| Compound | Functional | Result |
|---|---|---|
| chemisorbed oxygen on Ta(110) | the mean of r2SCAN and BEEF-vdW | E$_{ads}$(O) at 1/4 ML -5.02 eV; differential E$_{ad}$ of O (θ from 1/4 to 1/2 ML) -4.86 eV; oxygen adsorption energy for the coverage step from 1/2 to 1 ML -4.05 eV; ν(O–surface) at 1/4 ML coverage 477 1/cm; ΔE for exchanging the top two layers in the presence of oxygen 0.00 eV atom⁻¹ |
| As migration along S–Si⁴⁺–O (S replacing O) at the Si(111)/SiO$_{2}$ interface (model D, around site 14, Si–O–Si angles 133° and 164°) | PET-MAD (a learned potential) | formation energy E$_{f}$ relative to the atom in bulk crystalline Si 4.38 eV; reaction energy ΔE for the diffusion step 0.320 eV |